## MgZn2C3N6 (C2/m)
PBEsol results
remark: doubtful: it relaxed to a cell whose proportions differ from the given one's by over 8%
low-frequency dielectric constant: 14

## orthorhombic Na2AgBr3 (Immm), using the Na2AgCl3 cell parameters
r²SCAN results
low-frequency dielectric constant: 6

## orthorhombic Al4GaP3Se3 (Pmm2)
PBEsol results
remark: doubtful
low-frequency dielectric constant: 10

## orthorhombic ordered Ba0.75Ca0.25Te (Cmmm), +1% (001) biaxial strain
r²SCAN results
low-frequency dielectric constant: 13

## orthorhombic Mg2Zn3Se4Te (Imm2)
PBEsol results
remark: doubtful
low-frequency dielectric constant: 9

## rhombohedral In2Ga2Al3P7 (R3m)
PBEsol results
remark: doubtful
low-frequency dielectric constant: 12

## Al4InP3Se3 (Pmm2)
r2SCAN+D3(BJ)-ATM results
low-frequency dielectric constant: 9

## rhombohedral PdPbF6 (R-3), biaxially strained by +2% in the (0001) plane, cell otherwise fixed
PBEsol results
low-frequency dielectric constant: 10

## orthorhombic ordered In0.2Al0.8Sb (Imm2), +1.5% (001) biaxial strain
r²SCAN results
low-frequency dielectric constant: 13

## ScF3 (Pm-3m)
r²SCAN results
low-frequency dielectric constant: 7

## rhombohedral ordered Mg0.4Zn0.6S (R3m)
r²SCAN results
low-frequency dielectric constant: 8

## CaO (F-43m)
r²SCAN results
low-frequency dielectric constant: 7
lab value: CaO (NaCl type, Fm-3m): static permittivity = 12

## rhombohedral BeCd2ZnSe4 (R3m)
PBEsol results
remark: doubtful
low-frequency dielectric constant: 11

## KNa2H3 (Immm)
r²SCAN results
low-frequency dielectric constant: 11

## wurtzite boron phosphide (P6_3mc)
SOGGA11 results
low-frequency dielectric constant: 10
lab value: BP (zincblende, F-43m): static permittivity = 11 (300 K)

## tetragonal ordered Hg0.2Zn0.8S (I-4), -0.8% (001) biaxial strain
r²SCAN results
low-frequency dielectric constant: 10

## triclinic Ba2Se3 (P-1)
PBEsol results
low-frequency dielectric constant: 20

## Sr2AlGa3S4Se4 (Pm)
r²SCAN results
low-frequency dielectric constant: 9

## tetragonal Ga2SiS (I-42d), ε_[100] = +1%, uniaxial
r²SCAN results
low-frequency dielectric constant: 14

## monoclinic Mg4ZnCdO6 (C2/m)
r2SCAN+D3(BJ) results
low-frequency dielectric constant: 15

## trigonal BaPtSeO6 (P312), using the BaPtTeO6 cell parameters
r2SCAN+D3(BJ) results
low-frequency dielectric constant: 11

## rhombohedral lithium hydride (R3m)
PBEsol results
low-frequency dielectric constant: 13
lab value: LiH (Fm-3m): static permittivity = 12.9 (table mostly at 300 K)

## rhombohedral MgLu2HfO6 (R-3)
PBEsol results
low-frequency dielectric constant: 16

## Rb2CaCl2I2 (I4/mmm), at 1.5 GPa
r²SCAN results
low-frequency dielectric constant: 6